Simulation summary

When rutile TiO2 with 2 Ti replaced by Ga and 1 oxygen vacancy in a supercell of 12 formula units (lowest arrangement found, stress-free, space group Pmm2) is calculated with HSE06 on r²SCAN+rVV10 geometries (remark: not checked against measurements), the calculated bandgap is 3.52 eV.